DFT results

La4Y2Sb3P (Amm2) was studied in vdW-DF-cx (remark: doubtful: it includes the strain energy of another functional's geometry), where its enthalpy of mixing ΔH_mix from the P4/mbm end members La2YSb2 and La2YP2 equals 20.15 meV per atom.